DFT results

Calculations on SrPtP [P63/mmc] with DFT-r2SCAN yield a magnetic moment per atom of 0.00 μ_B/atom.

With r²SCAN+rVV10, we obtain for BeP2O6 [I41/a] a magnetic moment per atom of 0.00 μ_B/atom.

With r²SCAN, of the electrons alone, at long wavelengths, we obtain for Ba2ZrO3F2 [I-4m2] a linear birefringence of 0.089 and a n of 1.899.

Calculations on Sr6HgRe12O48 [P-3] with DFT-r2SCAN yield a ΔH_f of -2.14 eV per atom.

With DFT-r2SCAN, we obtain for LiMg3Au4Ge4 [I-42m] (NM calculation) a ΔH_f of -0.34 eV per atom.

With DFT-HSE06, we obtain for PdSnS [Pca21] a computed minimum direct band gap of 0.61 eV.

Calculations on B2 ScCu [Pm-3m] with DFT-r2SCAN yield a planar-surface α_s of 40 %, a LSPR quality factor −ε′/ε″ (λ = 555 nm) of 0.13, a R at 555 nm of 38 %, a visible light transmittance of a film 10 nm thick of 54 %, a reflectance contrast between polarisations at 555 nm of 0 points and an ω_p,mid/ω_p,max (principal values) of 1.

With r²SCAN+rVV10, we obtain for PbSb2Te4 [R-3m] a lowest optic-mode frequency ω_opt,min of 33 1/cm and a highest Γ-point phonon frequency including LO–TO splitting of 166 1/cm.

With DFT-HSE06, we obtain for RbMgScF6 [F-43m] a computed minimum direct band gap of 9.23 eV.

With r²SCAN, of the electrons alone, at long wavelengths, we obtain for monazite-type BiPO4 [P21/c] a n of 2.043 and a linear birefringence of 0.060.

Calculations on perovskite HgTiO3 [R-3c] with r²SCAN+rVV10 yield a conduction-band density of states effective mass of 0.50 m₀, a minimum directional electron effective mass of 0.36 m₀, a heaviest principal electron mass of 1.19 m₀, an energy separation to the next conduction band at the CBM of 0.55 eV, a hole density-of-states effective mass of 4.99 m₀ and a lowest hole effective mass in any crystal direction of 2.43 m₀.

With r²SCAN+rVV10, we obtain for AgAuTe2 [P-3m1] a computed E_gap of 0.00 eV.

With DFT-r2SCAN, we obtain for Ba3Pd2ZnP3 [P-62m] a magnetic moment per atom of 0.00 μ_B/atom.

With DFT-r2SCAN, we obtain for NaThH4 [P4/mmm] a r2SCAN electron-phonon resistivity at room temperature in the lowest-resistivity direction of 27.33 uOhm cm, a resistivity anisotropy ρ_max/ρ_min (r2SCAN) of 1.41, an electrical resistivity due to phonon scattering at 77 K, calculated with Ziman's formula and the r2SCAN functional of 5.26 uOhm cm, a temperature coefficient of resistivity (TCR) due to electron-phonon scattering at room temperature of 0.43 % per K, a Drude relaxation time at room temperature (r2SCAN) of 12.0 fs and a Drude plasma frequency calculated with r2SCAN of 3.66 eV.

With DFT-PBE, we obtain for Zr3Ru [P4/mmm] an ω_p,min over all directions of 3.86 eV, an intraband plasma frequency maximised over crystal directions of 5.07 eV, a Fermi velocity (RMS average) of 4.30 10⁵ m/s, a ρλ product of 10.1 10⁻¹⁶ Ω m², a product of bulk resistivity and mean free path along the most favourable axis of 8.7 10⁻¹⁶ Ω m² and a resistivity × electron MFP, worst axis of 14.9 10⁻¹⁶ Ω m².

Calculations on ScSI [Pmmn] with rev-vdW-DF2 yield a mass density of 3.87 g/cc and a ΔE vs. competing phases of -9 meV/atom.

With DFT-PBEsol, we obtain for Pb2BiOF5 [Imm2] a magnetic moment per atom of 0.00 μ_B/atom.

With r²SCAN+rVV10, we obtain for RbAgTe [P4/nmm] a conduction-band density of states effective mass of 0.18 m₀, a minimum directional electron effective mass of 0.18 m₀, a heaviest principal electron mass of 0.19 m₀, an energy separation to the next conduction band at the CBM of 0.47 eV, a hole density-of-states effective mass of 3.26 m₀ and a lowest hole effective mass in any crystal direction of 0.48 m₀.

Calculations on Li2LuYO4 [P4/mmm] with DFT-r2SCAN yield a computed E_gap of 1.42 eV.

With DFT-r2SCAN, we obtain for LaCuSnH [P-3m1] a V/N of 19.1 Å³ per atom.

Calculations on K2LiVO4 [C2/m] with DFT-r2SCAN yield an electronic contribution to the dielectric constant of 2.78, a lowest optic-mode frequency ω_opt,min of 50 1/cm, a highest Γ-point phonon frequency including LO–TO splitting of 919 1/cm and a Pekar factor 1/ε_∞ − 1/ε_0 of 0.229.

With r²SCAN+rVV10, we obtain for AgNO3·H2O [C2] (remark: or more) a highest hole effective mass in any crystal direction of 50 m₀.

With r²SCAN+rVV10, we obtain for ordered In0.5Al0.5Se [R3m] a computed Kane energy at the minimum direct band gap of 2.85 eV and a computed offset of the absorption edge above E_g of 0.48 eV.

With r²SCAN+rVV10, we obtain for ZnAl3Sb4 [P-43m] a mass density of 4.57 g/cc, a ΔE vs. competing phases of 57 meV/atom, an energy of cohesion of 3.14 eV per atom and a N(E_F) of 0.36 per eV per atom.